Computed values

Sc3Ag2Au (P4/mmm) by r²SCAN => states at the Fermi level 0.64 per eV per atom
TaVAl (Amm2) by r²SCAN => states at the Fermi level 0.65 per eV per atom
Sc2Pd3Au2 (C2/m) by r²SCAN => states at the Fermi level 0.40 per eV per atom
La4PdIn (C2/c) by r²SCAN => states at the Fermi level 0.87 per eV per atom